Simulation summary

β-Si3N4 in P63/m, interstitial Pt, charge -1, spin 1/2, about C3h symmetry, nucleus: Si with 4 N at 1.76 to 1.78 Å, 2.58 Å from the atom with the most spin, mean of 3 alike
functional: DFT-HSE06
remark: this charge is never the stable one; the isotropic part lacks core polarization
isotropic part of the ²⁹Si hyperfine tensor: 6.38 MHz
anisotropic HF interaction constant b for ²⁹Si (defined by A∥ = a + 2b): -2.78 MHz

hexagonal tantalum(III) nitride in P-62m, #189, crystal structure from r2SCAN
functional: LAK + Boltzmann transport with a constant mean free path
remark: not checked against measurements
relative resistivity change in a transverse magnetic field (orbital effect, averaged over three axes, B times mean free path of 100 T nm): 0.34 %
relative resistivity change in a transverse magnetic field (orbital effect, averaged over three axes, B times mean free path of 1000 T nm): 23 %
relative resistivity change from orbital motion in a longitudinal magnetic field, averaged over three axes at Bℓ = 100 T nm: 0.026 %
relative resistivity change from orbital motion in a longitudinal magnetic field, averaged over three axes at Bℓ = 1000 T nm: 1.1 %

wurtzite Zn0.67Mg0.33O with Sn on 2.08% of the cation sites and compensating vacancies on 2.08% of the cation sites, stress-free, one quasi-random Zn30Mg16SnO48 cell, single domain
functional: DFT-r2SCAN
remark: not checked against measurements; linear only in small strains
elastic modulus C11: 196 GPa
elastic modulus C12: 115 GPa
elastic modulus C13: 98 GPa
elastic modulus C33: 138 GPa
elastic modulus C44: 43 GPa

polar orthorhombic (Pca21) ZrO2, (001) film at -3% biaxial strain, uniform polarization reversal with oxygen crossing the cation planes, through Pbcm
functional: DFT (LDA)
remark: not checked against measurements
switched charge density along c divided by two (Ps): 65.4 μC cm⁻²

[Fe(CN)2(H2O)4]⁺(aq) + CN⁻(aq) ⇌ [Fe(CN)3(H2O)3](aq) + H2O, ligand, in any protonation state: cyanide
functional: LC-ωPBE-D3(BJ)/SMD//B3LYP-D4 with no outer waters
remark: the same calculation in ωB97M-V/SMD missed its lab check; the method's mean absolute error on like measurements is 8.8 log units
base-10 logarithm of the binding constant K at 25 °C: 23.4

bare (111) surface of cubic bixbyite In2O3, surface O atom (bonded to 3 In, and to Si of the adsorbate; 0.2 Å above the adsorbate-free surface's top heavy atom) beside reacted SiMe3Cl (split into C3H9Si (on O) and Cl (on In)), surface concentration Γ = 0.56 nm⁻²
functional: r2SCAN+rVV10
remark: other products may be lower
shortest O–In bond length: 2.32 angstrom
largest bonded O–In distance: 2.33 angstrom
O–Si bond length to the adsorbate: 1.70 angstrom

Ca-doped polar orthorhombic HfO2 (Pca2₁) with Ca on 3.12% of cation sites and charge-compensating vacancies on 1.56% of O sites, (111)-oriented film at +1% biaxial strain, single Hf31CaO63 special quasirandom structure
functional: r2SCAN+rVV10
average Born effective charge of Ca: 2.54 e
average Born effective charge of Hf: 5.17 e
average Born effective charge of O: -2.58 e

gas-phase ion-pair formation e⁻ + YH(OMe)2 → YH(OMe)⁺ + OCH3⁻ + e⁻
functional: PBE0-D3(BJ)//ωB97X-D3(BJ)
remark: not checked against measurements
thermochemical threshold at 0 K: 9.06 eV

molecular O2 interstitial defect in a-InGaZnO4, void-adjacent site where it sits as triplet O2 in charge state 0, one O not bonded to any metal, the other bonded to Zn at 2.25 Å
functional: DD-PBE0
remark: a learned potential made the glass; not checked against measurements, and a related check on crystals missed; one site in one model
(0/-2) charge transition level below the CBM: 1.03 eV
(0/-1) charge transition level below the CBM: 1.23 eV
(-1/-2) charge transition level below the CBM: 0.83 eV

2H-tungsten(IV) selenide, Cl incorporated on the Se sublattice paired with Cl incorporated on the Se sublattice (Cl_Se–Cl_Se), 2H polytype, at the measured lattice, charge 0, atom: Cl with 3 W at 2.52 to 2.53 Å and 6 Se at 3.24 to 3.25 Å, part of the defect
functional: r2SCAN ΔSCF
remark: such values missed their lab check, which had only other elements
Cl 2p XPS chemical shift vs. Cl on the Se site (q = +1): -1.27 eV
initial-state component of the Cl 2p XPS chemical shift, referenced to chlorine substituting for selenium in the +1 charge state: -1.05 eV
Cl 2p XPS shift due to final-state effects (referenced to chlorine substituting for selenium in the +1 charge state): -0.22 eV

gaseous Nb(OMe), name: methoxoniobium
functional: PBE0-D3(BJ)//ωB97X-D3(BJ)
remark: the triplet is spin-contaminated, so the true gap may differ much
quintet-to-triplet electronic energy change: 0.53 eV

the aqueous cleavage of the Si-Si bond of Si(SiH3)(OH)F-SiH3 (a cluster model of silicon) by F⁻, 3 further explicit waters, etchant at 1 mol/L, associative path
functional: LC-ωPBE-D3(BJ)/SMD//B3LYP-D4
remark: this method missed its lab check; in ωB97M-V/SMD it lies below a neighboring minimum, so is no barrier from that side
G(TS1) − G(separated reactants) for Si–F formation at 25 °C: 16.1 kJ/mol